DFT results

According to band alignment in G0W0 (on r2SCAN's bands), the (0001) surface of PbSb2Te4 [R-3m] has an ionisation energy by G0W0 of 5.26 eV and an electron affinity by G0W0 of 4.67 eV.